According to r2SCAN+D3(BJ), ScAlSb2S6 (R3m) has a theoretical band gap of 1.24 eV.
At the TPSS level, orthorhombic TiNb$_2$Mo$_3$ (#35) ((100) biaxial strain, ε$_∥$ = +3.6%, ε$_⊥$ = 0) shows a theoretical band gap of 0.00 eV.